At the MACE-MPA-0 (machine-learned potential) level, monoclinic BaSrTiSeS3 in No. 4 shows a shear modulus (Hill average) of 13.29 GPa, a Young's modulus (Hill average) of 34.59 GPa, a highest zone-centre vibration of the computed cell of 448.3 cm⁻¹, a Poisson's ratio (Hill average) of 0.302, a longitudinal speed of sound in a polycrystal of 3.584 km/s and a transverse speed of sound in a polycrystal of 1.910 km/s.
At the PET-OMAD-S (machine-learned potential) level, monoclinic PbMg4Te2SSe2 in No. 8 shows a shear modulus (Hill average) of 31.20 GPa, a Young's modulus (Hill average) of 78.14 GPa, a highest zone-centre vibration of the computed cell of 247.8 cm⁻¹, an energy of mixing from PbMg4S3Se2 and PbMg4Te3Se2 in the C2/m structure of 24.24 meV/atom, a Poisson's ratio (Hill average) of 0.252 and a longitudinal speed of sound in a polycrystal of 4.210 km/s.